Computed values

Calculations on K2PdI6 (P4/mnc) (element: I) with r2SCAN+rVV10 yield a main component V_zz of the iodine EFG tensor of 72.15 10²¹ V/m², an EFG asymmetry parameter η at I of 0.06, a C_Q(¹²⁷I) of 1200.2 MHz and a highest ν_NQR(¹²⁷I) of 359.8 MHz.